Calculated properties

HSE06-D3(BJ)//r²SCAN+rVV10 with a ωB97M-V cluster correction gives the etch step (*N)2(*NH)Zr(NH2) + HCl(g) → (*N)2(*NH)ZrCl + NH3(g) (HCl replacing NH2; Zr in place of the reacting Si atom; the site also has a dative bond to *NH) on β-Si3N4(0001) with 6.0 NH2 and 6.0 NH per nm² (1.50 nm² cell) (remark: r2SCAN+rVV10 missed its lab check on barriers; a barrierless path may exist; a higher saddle may lie on the way; the saddle covers only a later part of the step; the saddle may be that of another motion) an activation barrier (from the start of the path) of 0.42 eV, a transition-state energy (relative to the separated reactants) of -1.61 eV and an overall barrier (largest rise from any state to a later one, desorption included) of 0.55 eV.

HSE predicts that Hf0.5Zr0.5O2:(Ga,Ta) in the polar Pca2₁ phase, on 12.5% and 12.5% of cation sites respectively (stress-free, one quasi-random Hf12Zr12Ga4Ta4O64 cell, single domain, axis 1 the long one and 3 along the polarization as counted from fluorite) (remark: not checked against measurements; the polar phase is strongly distorted) has an elastic constant C44 of 74 GPa, an elastic constant C55 of 17 GPa and an elastic constant C66 of 69 GPa.

r²SCAN+rVV10 gives an epitaxial Rh monolayer with the in-plane lattice constant of its Ir(111) substrate (remark: the added element's arrangement is assumed) a work function of 5.22 eV.

transition-state theory on HSE06-D3(BJ)//r²SCAN+rVV10 gives the reaction (O)2GaEt* + H2O → (O)2Ga(OH)* + C2H6 (co-reactant's ligand exchange; following O-H* + GaEt3 → O-GaEt2* + C2H6 and then O-H* + O-GaEt2* → (O)2GaEt* + C2H6; the grafted Ga is bonded to two O and two OH of the surface) on hydroxyl-covered β-Ga2O3(010) surface bearing 5.8 terminal and 5.8 bridging OH groups nm⁻² (1.37 nm² cell) (remark: r2SCAN+rVV10 missed its lab check on barriers; a higher saddle may lie on the way; the barrier may be largely the molecule's release from another site) a log10 of the rate of crossing the barrier in s⁻¹ (from the gas at 1 Torr, per free site, 200 °C) of -2.7, a log10 of the rate of crossing the barrier in s⁻¹ (from the gas at 1 Torr, per free site, 300 °C) of -2.0, a log10 of the rate of crossing the barrier in s⁻¹ (from the gas at 1 Torr, per free site, 400 °C) of -1.5, a log10 of the rate constant of crossing the barrier in s⁻¹ (from the adsorbed state, 100 °C) of -5.5, a log10 of the rate constant of crossing the barrier in s⁻¹ (from the adsorbed state, 200 °C) of -1.7 and a log10 of the rate constant of crossing the barrier in s⁻¹ (from the adsorbed state, 300 °C) of 0.8.